{"compound": "aqueous etch step in which HF breaks the Si-O bond of the Sn-silicate cluster SiF3-OSn(OH)3", "system": "3 additional explicit water molecules, 1 M etchant, associative mechanism", "method": "ωB97M-V/SMD//B3LYP-D4", "remark": "this method missed its lab check; includes the metal's uptake of water; the metal may hold too few waters; forms with a further bridge, which can be much lower, were left out", "G(INT3, adduct) − G(separated reactants) at 25 °C [kJ/mol]": -58.2, "Gibbs energy ΔG of the fourth TS (silicon–oxygen bond cleavage and hydrogen transfer) relative to the separate reactants at 25 °C [kJ/mol]": -30.5, "Gibbs free energy change from the separated reactants to the product complex at 25 °C [kJ/mol]": -51.7}
{"compound": "acid-hydrolytic rupture of the Si–N linkage of Si(NHSiH3)2F-NHSiH3 (a molecular model of silicon nitride) by H3O⁺ in aqueous media", "system": "3 additional explicit water molecules, 1 M etchant, associative mechanism", "method": "LC-ωPBE-D3(BJ)/SMD//B3LYP-D4", "remark": "this method missed its lab check", "G(INT3, adduct) − G(separated reactants) at 25 °C [kJ/mol]": 32.0, "G(INT4, adduct) − G(separated reactants) at 25 °C [kJ/mol]": 6.2}